Calculated properties

Task: estimate the optB88-vdW//rev-vdW-DF2 result for an adlayer of CoCp on Al/Co-terminated CoAl(110) (surface cell area 1.6 nm²) (remark: not checked against measurements; the program warned about an electronic state).
Answer: average formation energy per adsorbed species at 1.3 per square nanometre, referred to solid cobalt and the gases CH$_{4}$ and H$_{2}$ 4.87 eV, average formation energy per adsorbed species at 1.9 per square nanometre, referred to solid cobalt and the gases CH$_{4}$ and H$_{2}$ 4.87 eV, average formation energy per adsorbed species at 3.8 per square nanometre, referred to solid cobalt and the gases CH$_{4}$ and H$_{2}$ 5.28 eV and average formation energy per adsorbed species at 4.4 per square nanometre, referred to solid cobalt and the gases CH$_{4}$ and H$_{2}$ 5.55 eV

Q: What does r²SCAN+rVV10//rev-vdW-DF2 give for an adlayer of RuCp on Al-terminated RuAl(100) (surface cell area 1.61 nm²) (remark: not checked against measurements; a forced packing, past saturation)?
A: The average formation energy per adsorbed species at 5.0 per square nanometre, referred to solid ruthenium and the gases CH$_{4}$ and H$_{2}$ is 6.48 eV.

Q: What does RPBE//rev-vdW-DF2 give for an overlayer of CH$_{3}$O on Si-terminated C54-phase TiSi$_{2}$(111) (surface cell area 1.36 nm²) (remark: not checked against measurements; the surface itself rearranges)?
A: The adsorbate formation energy, averaged over all adsorbates at 2.9/nm², with respect to CH$_{4}$(g), H$_{2}$O(g) and H$_{2}$(g) is 0.67 eV, the adsorbate formation energy, averaged over all adsorbates at 5.9/nm², with respect to CH$_{4}$(g), H$_{2}$O(g) and H$_{2}$(g) is 0.76 eV, the adsorbate formation energy, averaged over all adsorbates at 7.3/nm², with respect to CH$_{4}$(g), H$_{2}$O(g) and H$_{2}$(g) is 0.90 eV, the adsorbate formation energy, averaged over all adsorbates at 8.1/nm², with respect to CH$_{4}$(g), H$_{2}$O(g) and H$_{2}$(g) is 0.87 eV and the adsorbate formation energy, averaged over all adsorbates at 8.8/nm², with respect to CH$_{4}$(g), H$_{2}$O(g) and H$_{2}$(g) is 0.92 eV.

Task: estimate the r²SCAN+rVV10//rev-vdW-DF2 result for an adlayer of atomic N on Co/Si-terminated CoSi(100) (1.17 nm² cell) (remark: not checked against measurements; the surface itself rearranges; at best metastable in rev-vdW-DF2; the energy of spin polarization is rev-vdW-DF2's; may be far too high, as forms that rebuild the surface were set aside; the slab's lower magnetic state isn't used).
Answer: average formation energy per adsorbate with respect to N$_{2}$ gas, 11.1 adsorbates/nm² -0.03 eV

Q: What does rev-vdW-DF2 give for an adlayer of atomic H on Si-terminated MnP-type RhSi(011) (axes b < a < c) (1.58 nm² cell) (remark: not checked against measurements; at best metastable in rev-vdW-DF2)?
A: The average formation energy per adsorbate with respect to H$_{2}$ gas, 20.2 adsorbates/nm² is -0.08 eV.

Task: estimate the rev-vdW-DF2 result for an adsorbate layer of SiCl on NiSi$_{2}$(111) with Si termination (surface cell area 1.15 nm²) (remark: not checked against measurements; lies above a mixture of thinner and denser layers in rev-vdW-DF2).
Answer: adsorbate formation energy, averaged over all adsorbates at 1.7/nm², with respect to SiH$_{4}$(g), HCl(g) and H$_{2}$(g) -1.16 eV, adsorbate formation energy, averaged over all adsorbates at 6.1/nm², with respect to SiH$_{4}$(g), HCl(g) and H$_{2}$(g) -1.15 eV and adsorbate formation energy, averaged over all adsorbates at 9.5/nm², with respect to SiH$_{4}$(g), HCl(g) and H$_{2}$(g) -0.94 eV

Task: estimate the RPBE//rev-vdW-DF2 result for an adsorbate layer of CH$_{3}$CH(CH$_{2}$)CH$_{3}$ on Al$_{3}$Ti(110) with Al termination (surface cell area 1.4 nm²) (remark: not checked against measurements; at best metastable in rev-vdW-DF2; may be far too high, as forms that rebuild the surface were set aside).
Answer: average formation energy per adsorbate with respect to CH$_{4}$ and H$_{2}$ gases, 6.4 adsorbates/nm² 5.03 eV

Q: What does optB88-vdW//rev-vdW-DF2 give for an adsorbed CH layer on Si-terminated h-MoSi$_{2}$(10$\bar{1}$1) (surface cell area 1.07 nm²) (remark: not checked against measurements; the surface itself rearranges)?
A: The average formation energy per adsorbate with respect to CH$_{4}$ and H$_{2}$ gases, 7.5 adsorbates/nm² is 1.14 eV, the average formation energy per adsorbate with respect to CH$_{4}$ and H$_{2}$ gases, 9.4 adsorbates/nm² is 1.25 eV, the average formation energy per adsorbate with respect to CH$_{4}$ and H$_{2}$ gases, 12.2 adsorbates/nm² is 1.43 eV and the average formation energy per adsorbate with respect to CH$_{4}$ and H$_{2}$ gases, 13.1 adsorbates/nm² is 1.50 eV.

Task: estimate the rev-vdW-DF2 result for CH/Ir(211) (surface cell area 1.09 nm²).
Answer: average formation energy per adsorbate with respect to CH$_{4}$ and H$_{2}$ gases, 0.9 adsorbates/nm² 0.45 eV, average formation energy per adsorbate with respect to CH$_{4}$ and H$_{2}$ gases, 3.7 adsorbates/nm² 0.50 eV, average formation energy per adsorbate with respect to CH$_{4}$ and H$_{2}$ gases, 5.5 adsorbates/nm² 0.53 eV, average formation energy per adsorbate with respect to CH$_{4}$ and H$_{2}$ gases, 7.3 adsorbates/nm² 0.62 eV, average formation energy per adsorbate with respect to CH$_{4}$ and H$_{2}$ gases, 9.1 adsorbates/nm² 0.75 eV and average formation energy per adsorbate with respect to CH$_{4}$ and H$_{2}$ gases, 11.0 adsorbates/nm² 0.86 eV

Task: estimate the r²SCAN+rVV10//rev-vdW-DF2 result for an adlayer of tmm on Ru(10-15) (1.35 nm² cell, tmm: trimethylenemethane) (remark: lies above a mixture of thinner and denser layers in rev-vdW-DF2; may be too high, as it was run without spin).
Answer: average formation energy per adsorbate with respect to CH$_{4}$ and H$_{2}$ gases, 2.2 adsorbates/nm² 2.36 eV

Task: estimate the RPBE//rev-vdW-DF2 result for SiH/W(110) (surface cell area 1.14 nm²).
Answer: average formation energy per adsorbate with respect to SiH$_{4}$ and H$_{2}$ gases, 14.1 adsorbates/nm² -0.69 eV

Q: What does RPBE//rev-vdW-DF2 give for an adlayer of SiCl on Si-terminated Mo3Si(110) (1.35 nm² cell) (remark: not checked against measurements; at best metastable in rev-vdW-DF2; lies above a mixture of thinner and denser layers in rev-vdW-DF2)?
A: The adsorbate formation energy, averaged over all adsorbates at 10.3/nm², with respect to SiH$_{4}$(g), HCl(g) and H$_{2}$(g) is -0.38 eV and the adsorbate formation energy, averaged over all adsorbates at 11.1/nm², with respect to SiH$_{4}$(g), HCl(g) and H$_{2}$(g) is -0.20 eV.

Q: What does rev-vdW-DF2 give for an adlayer of NH on Al-terminated NiAl(100) (1.0 nm² cell) (remark: not checked against measurements)?
A: The average formation energy per adsorbate with respect to NH$_{3}$ and H$_{2}$ gases, 1.0 adsorbates/nm² is -0.92 eV.

Q: What does rev-vdW-DF2 give for an adlayer of IrCp on Si-terminated IrSi(011) (axes b < a < c) (surface cell area 1.57 nm²) (remark: not checked against measurements)?
A: The average formation energy per adsorbed species at 4.4 per square nanometre, referred to solid iridium and the gases CH$_{4}$ and H$_{2}$ is 5.67 eV.

Q: What does r²SCAN+rVV10//rev-vdW-DF2 give for nitrogen adatom layer on the silicon-terminated Mo$_{5}$Si$_{3}$(110) surface (surface cell area 1.01 nm²) (remark: not checked against measurements; the surface itself rearranges; lies above a mixture of thinner and denser layers in rev-vdW-DF2)?
A: The average formation energy per adsorbate with respect to N$_{2}$ gas, 9.9 adsorbates/nm² is -0.59 eV, the average formation energy per adsorbate with respect to N$_{2}$ gas, 11.9 adsorbates/nm² is -0.77 eV, the average formation energy per adsorbate with respect to N$_{2}$ gas, 13.9 adsorbates/nm² is -0.86 eV and the average formation energy per adsorbate with respect to N$_{2}$ gas, 16.9 adsorbates/nm² is -0.75 eV.

Q: What does r²SCAN+rVV10//rev-vdW-DF2 give for an adlayer of OH on Ni/Si-terminated NiSi(111) (1.16 nm² cell) (remark: not checked against measurements; the surface itself rearranges)?
A: The average formation energy per adsorbate with respect to H$_{2}$O and H$_{2}$ gases, 12.1 adsorbates/nm² is -1.11 eV.